Simulation summary

Ag1 Cl6 Pt1 [C2/c, no. 15] by HSE06 -> theoretical band gap 0.81 eV
Na3 Sc1 Se6 Tm2 [C2/m, no. 12] by HSE06 (remark: 4f levels left out) -> theoretical band gap 2.53 eV
C28H36S2 [P-1, no. 2] by HSE06 -> theoretical band gap 3.37 eV
Br3 Ga2 Na1 [I4/mmm, no. 139] by HSE06 -> theoretical band gap 2.38 eV
Au1 Pt2 Rh1 [P4mm, no. 99] by r²SCAN -> theoretical band gap 0.00 eV
SrCu2(BO3)2 (strontium copper borate) [I-42m, no. 121] by r2SCAN+U -> theoretical band gap 2.06 eV
Cu1 S4 Ta1 Ti1 [Imma, no. 74] by HSE06 -> theoretical band gap 0.00 eV
C12H40As2Mn3N8S8 [P-1, no. 2] by HSE06 -> theoretical band gap 2.52 eV